## tetragonal CaThV2O8 (space group I-4m2)
r²SCAN+U results
formation energy per atom: -3.16 eV/atom